Computed values

formula  symmetry  case  functional  remark  highest Γ-point phonon frequency [cm⁻¹]
SrCaPt<sub>3</sub>Zn  R3m  -0.75% uniaxial strain along [1-100]  PBEsol  without LO-TO splitting  228
KNiF<sub>2</sub>Cl<sub>2</sub>  P4/mmm  -  r2SCAN  without LO-TO splitting  494
Ca<sub>2</sub>Pd<sub>4</sub>SiGeSb<sub>2</sub>  Amm2  on the lattice of Ca2Pd4SiGeAs2  SevenNet-0 (machine-learned potential)  without LO-TO splitting  363
CsCl-type PdCu  -  -1.5% biaxial strain in the (111) plane, other dimensions held  MEAM (force field)  without LO-TO splitting  195
In<sub>3</sub>GaAsP<sub>3</sub>  R3m  -  r2SCAN  without LO-TO splitting  358
AgCu<sub>2</sub>PS<sub>4</sub>  I-42m  -  r2SCAN  without LO-TO splitting  476
In<sub>2</sub>BiTe  R-3m  -  LDA  without LO-TO splitting  117
HfZr<sub>4</sub>Se<sub>10</sub>  P-3m1  -  r2SCAN+rVV10  without LO-TO splitting  266
MoN  P63/mmc  +2.4% biaxial strain in the (11-20) plane  PBEsol  without LO-TO splitting  565
L21 TaCo<sub>2</sub>Al  -  -  MACE-MPA-0 (machine-learned potential)  without LO-TO splitting  313
La<sub>2</sub>NiP<sub>2</sub>  I4/mmm  -  PBEsol  without LO-TO splitting  426
BaSr<sub>2</sub>MgTe<sub>4</sub>  P2/m  -  PBEsol  without LO-TO splitting  173
CaVO<sub>2</sub>  R-3m  -  PBEsol  not the ground state; without LO-TO splitting  457
CsCl-type AuMg  -  +2.25% biaxial strain in the (001) plane, other dimensions held  EAM (force field)  without LO-TO splitting  235
Hf<sub>3</sub>In  Pm-3n  at 6 GPa  HSE06  without LO-TO splitting  228
HfTiAl<sub>2</sub>  P4/mmm  +1.5% shear strain between [001] and [110]  HSE06  without LO-TO splitting  315